Computed values

The reaction RuO4 → RuO4* (in which the surface's Si-N bond parts) at a full inhibitor layer of acetylacetone (enol) (bound by Hacac + NH2* → C5H7O2* + NH3; 3.4 per nm²), less one molecule per cell, on amorphous Si3N4 with 4.3 NH2 and 4.3 NH per nm² (1.16 nm² cell, gas at 10 Pa) was studied in transition-state theory on rev-vdW-DF2//r2SCAN+rVV10 (remark: not checked against measurements; from a constrained structure, not a true saddle; its edge-sharing tetrahedra may be unusually reactive; one patch of a glass that a learned potential made; other bonds change too; the slab has a lower form; with estimated vibrations), where its decadic logarithm of the rate coefficient in s⁻¹ for reaction out of the adsorbed state at 250 °C equals -29.5.
The reaction Hf(NMe2)4 → HfC8H24N4(H)* (in which the surface's O-H bond parts, with what it took from the surface in brackets; Hf(NMe2)4 = tetrakis(dimethylamido)hafnium) at a full inhibitor layer of trimethoxy(phenyl)silane (bound by SiPh(OMe)3 + H* → SiC8H11O2* + CH4O; 2.5 per nm²), less one molecule per cell, on a-HfO2 slab with 6.7 surface OH per nm² (surface cell area 1.19 nm², p = 10 Pa) was studied in transition-state theory on optB88-vdW//r2SCAN+rVV10 (remark: not checked against measurements; one patch of a glass that a learned potential made; the reference layer relaxed to a lower form; with estimated vibrations), where its decadic logarithm of the rate coefficient in s⁻¹ for reaction out of the adsorbed state at 250 °C equals 5.4.
Within transition-state theory on optB88-vdW//r2SCAN+rVV10, the reaction Ru(cymene)(chd) → Ru(chd)* + cymene* (Ru(cymene)(chd) = (1,3-cyclohexadiene)(p-cymene)ruthenium) on bare C54-TiSi2(001) slab (surface cell area 1.57 nm², p = 10 Pa) (remark: r2SCAN+rVV10 missed its lab check on sticking probabilities; a higher saddle may lie on the way; a lower path may exist; its electronic state is in doubt; other bonds change too; the adsorbed molecule has a nearly broken bond; the saddle covers only part of the step; the saddle may be that of another motion; the slab has a lower form; with estimated vibrations) is found to have a decadic logarithm of the rate coefficient in s⁻¹ for reaction out of the adsorbed state at 250 °C of 6.4.
The reaction [C4H9S]* + MoOCl4 → Cl* + [C4H9S]MoOCl3* at a full inhibitor layer of butanethiol (bound by BuSH → C4H9S* + ½ H2; 5.6 per nm²), less one molecule per cell, on bare (100) face of TiN (surface cell area 1.78 nm², p = 10 Pa) was studied in transition-state theory on rev-vdW-DF2//r2SCAN+rVV10 (remark: not checked against measurements; from a constrained structure, not a true saddle; the adsorbed precursor is ionized, so this holds only at about one per cell; the reference layer relaxed to a lower form; the top may be a constrained point on the way into the layer; with estimated vibrations), where its decadic logarithm of the rate coefficient in s⁻¹ for reaction out of the adsorbed state at 400 °C equals 7.0.
The reaction Hf(NMe2)4 → Hf(NMe2)3* + NMe2* (Hf(NMe2)4 = tetrakis(dimethylamido)hafnium) at a full inhibitor layer of butylphosphonic acid (bound by BuPO3H2 → PC4H10O3* + ½ H2; 5.4 per nm²) on bare Cu(111) (1.48 nm² cell, gas at 10 Pa) was studied in transition-state theory on optB88-vdW//r2SCAN+rVV10 (remark: not checked against measurements; a surface atom is drawn up, over an unknown barrier; from a constrained structure, not a true saddle; its electronic state is in doubt; with estimated vibrations), where its decadic logarithm of the rate coefficient in s⁻¹ for reaction out of the adsorbed state at 250 °C equals -26.1.
The reaction MoF6 → MoF5* + F* on bare amorphous Al2O3 (1.11 nm² cell, gas at 10 Pa) was studied in transition-state theory on HSE06-D3(BJ)//r2SCAN+rVV10 (remark: r2SCAN+rVV10 missed its lab check on sticking probabilities; a higher saddle may lie on the way; one patch of a glass that a learned potential made; the adsorbed molecule has a nearly broken bond), where its decadic logarithm of the rate coefficient in s⁻¹ for reaction out of the adsorbed state at 250 °C equals 12.1.
Within transition-state theory on HSE06-D3(BJ)//r2SCAN+rVV10, the reaction [C2H3O2]* + Ru(C6H6)(chd) → [C2H3O2]Ru(C6H6)* + chd (Ru(C6H6)(chd) = (benzene)(1,3-cyclohexadiene)ruthenium) at a full inhibitor layer of acetic acid (bound by AcOH + OH* → C2H3O2* + H2O; 3.4 per nm²), less one molecule per cell, on a-SiO2 slab with 4.1 surface OH per nm² (surface cell area 1.45 nm², p = 10 Pa) (remark: not checked against measurements; from a constrained structure, not a true saddle; one patch of a glass that a learned potential made; the constraint may raise the top; the slab has a lower form; the true top may be higher; with estimated vibrations) is found to have a decadic logarithm of the rate coefficient in s⁻¹ for reaction out of the adsorbed state at 250 °C of -19.2.
Within transition-state theory on rev-vdW-DF2//r2SCAN+rVV10, the reaction Hf(MeCp)2Me(OMe) → Hf(MeCp)2(OMe)* + Me* (Hf(MeCp)2Me(OMe) = methoxo(methyl)bis(methylcyclopentadienyl)hafnium) at a full inhibitor layer of bis(dimethylamino)dimethylsilane (bound by SiMe2(NMe2)2 → SiC6H17N2* + ½ H2; 1.9 per nm²) on clean (0001) surface of ruthenium (surface cell area 1.57 nm², p = 10 Pa) (remark: not checked against measurements; an unconfirmed saddle; the inhibitors move aside, over an unknown barrier; with estimated vibrations) is found to have a decadic logarithm of the rate coefficient in s⁻¹ for reaction out of the adsorbed state at 250 °C of -5.8.
The reaction Mo(NtBu)2(NMe2)2 → Mo(NtBu)(NMe2)2* + NtBu* (Mo(NtBu)2(NMe2)2 = bis(tert-butylimido)bis(dimethylamido)molybdenum) at a full inhibitor layer of ethanol (bound by EtOH → C2H5O* + ½ H2; 5.9 per nm²) on clean (110) surface of molybdenum (surface cell area 1.54 nm², p = 10 Pa) was studied in transition-state theory on optB88-vdW//r2SCAN+rVV10 (remark: not checked against measurements; a structure isn't fully relaxed; from a constrained structure, not a true saddle; the inhibitors move aside, over an unknown barrier; with estimated vibrations), where its decadic logarithm of the rate coefficient in s⁻¹ for reaction out of the adsorbed state at 250 °C equals -36.7.
The reaction Si-H* + MoCl5 → Si-Cl* + MoHCl4 at a full inhibitor layer of butylphosphonic acid (bound by BuPO3H2 + H* → PC4H10O3* + H2; 5.1 per nm²) on Si(100)-(2×1):H with one H per dimer atom (surface cell area 1.18 nm², p = 10 Pa) was studied in transition-state theory on optB88-vdW//r2SCAN+rVV10 (remark: not checked against measurements; a surface atom is drawn up, over an unknown barrier; from a constrained structure, not a true saddle; other bonds change too; with estimated vibrations), where its decadic logarithm of the rate coefficient in s⁻¹ for reaction out of the adsorbed state at 400 °C equals -8.9.
The reaction Hf(NMe2)4 → Hf(NMe2)3* + NMe2* (Hf(NMe2)4 = tetrakis(dimethylamido)hafnium) at a full inhibitor layer of hexanethiol (bound by HexSH → C6H13S* + ½ H2; 6.1 per nm²) on clean (110) surface of tungsten (surface cell area 1.48 nm², p = 10 Pa) was studied in transition-state theory on optB88-vdW//r2SCAN+rVV10 (remark: not checked against measurements; from a constrained structure, not a true saddle; the inhibitors move aside, over an unknown barrier; with estimated vibrations), where its decadic logarithm of the rate coefficient in s⁻¹ for reaction out of the adsorbed state at 250 °C equals -118.0.
The reaction O-[C3H9Si]* + Ru(EtCp)2 → O-Ru(EtCp)* + [C3H9Si]EtCp (Ru(EtCp)2 = bis(ethylcyclopentadienyl)ruthenium) at a full inhibitor layer of (dimethylamino)trimethylsilane (bound by SiMe3(NMe2) + H* → SiC3H9* + C2H7N; 3.0 per nm²) on hydroxylated m-ZrO2(-111) slab carrying 4.5 bridging OH per nm² (surface cell area 1.33 nm², p = 10 Pa) was studied in transition-state theory on rev-vdW-DF2//r2SCAN+rVV10 (remark: not checked against measurements; from a constrained structure, not a true saddle; with estimated vibrations), where its decadic logarithm of the rate coefficient in s⁻¹ for reaction out of the adsorbed state at 250 °C equals -47.2.